DFT results

When monoclinic As2BaP [C2/m] is calculated with optB88-vdW, the theoretical largest gap near E_F is 0.526 eV and the theoretical energy gap between occupied and unoccupied states is 0.526 eV. When the (010) surface of MgHg2SSe2 [Cmc21] (10.9 Å film) is calculated with DFT (PBEsol), the specific surface energy is 0.3 J m⁻².